First-principles data

MACE-MPA-0+D3(BJ) (machine-learned potential) run on K2HgTiTe4 (space group I-42m), -4.5% isotropic strain within the (001) plane finished: lowest optical phonon at the zone centre (negative if imaginary) = 22.40 cm⁻¹